Formula; Symmetry; Theory; First-step mass loss due to Zn release [%]
Rh3Pt5Zn4; P4/mmm; r²SCAN; 6.5